reaction HCOOH* → HCO* + OH* on Ir(111) precovered with 1.9 hfac per nm², 1.61 nm² cell, hfac: hexafluoroacetylacetonate
functional: r²SCAN+rVV10//rev-vdW-DF2
remark: not checked against measurements; the layer rearranges into a higher form than its reference, and a lower one may exist
reaction energy with each species adsorbed separately: -0.03 eV

clean Si$_{0.5}$Ge$_{0.5}$(001)-(2×1), coherently strained to the Si lattice constant (−2.0%), reaction Se (adatom) + Si (top layer) → Se (top layer) + Si (adatom) (an adatom's exchange into the top layer), cell cross-section 2.36 nm² parallel to the surface
functional: RPBE//r²SCAN+rVV10
remark: not checked against measurements; one random arrangement of the alloy
reaction energy ΔE: 0.39 eV

the reaction CH3C* → CH2C* + H* on Al-terminated Ni2Al3(10-11)
functional: optB88-vdW//rev-vdW-DF2
remark: not checked against measurements
reaction energy with each species adsorbed separately: 0.25 eV

reaction Ta((CH3)3CN)(N(CH3)2)N* + H* → Ta((CH3)3CN)N* + HN(CH3)2* on N-terminated ε-TaN(10-11)
functional: rev-vdW-DF2
remark: this method puts whole depositions too far uphill
reaction energy with each species adsorbed separately: 0.96 eV

amorphous As2Se3, reaction Se-Se + H2O → Se-OH + H-Se of one molecule with one Se-Se bond, at one 2.36 Å bond picked as typical, with the attacked Se bonded to 1 Se and 1 As, and the leaving Se to 1 Se and 1 As at an angle of 108° to the bond
functional: rev-vdW-DF2 on r²SCAN+rVV10 geometries
remark: the same calculation in r2SCAN+rVV10 missed its lab check on reaction energies; a learned potential made the glass
energy of reaction from the separated gas molecule and glass, negative when energetically favored: 1.17 eV

chlorinated α-Al$_{2}$O$_{3}$(0001) (5.1 nm⁻² terminal Cl, 5.1 nm⁻² μ-OH), reaction O-H* + Hf(NEtMe)4 → O-Hf(NEtMe)3* + HNEtMe (first ligand exchange), cell cross-section 1.37 nm² parallel to the surface
functional: RPBE//r²SCAN+rVV10
remark: not checked against measurements; other bonds change too
ΔE$_{rxn}$ from the separated reactants to the separated products: 0.75 eV
energy of the adsorbed products relative to the separated reactants, before desorption: 1.64 eV
energy needed to release the adsorbed product into the gas phase: -0.89 eV

dimerized Si$_{0.5}$Ge$_{0.5}$(100)-(2×1) with all dimer atoms singly capped by hydrogen, etch step (*Ge)GeH3 → *GeH + GeH2(g) (GeH2 leaving; once the site has reacted with 2 H2), computational cell spanning 1.22 nm² in the surface plane
functional: rev-vdW-DF2//r²SCAN+rVV10
remark: r2SCAN+rVV10 missed its lab check on desorption; may include the relief of strain in an etched pit; one random arrangement of the alloy
energy of reaction to form the isolated products: 2.00 eV

otherwise clean germanium (001)-(2×1) surface, reaction GeH2* → GeH* + H* (decomposition of an adsorbed fragment; the group's H moves to a surface Ge atom that is bonded to its site) bridging neighbouring atoms of two dimers in one row (Ge and Ge), cell cross-section 2.56 nm² parallel to the surface
functional: RPBE//r²SCAN+rVV10
remark: not checked against measurements; the surface rearranged as it relaxed
ΔE$_{r}$ to the product at the lowest-energy site found: -0.53 eV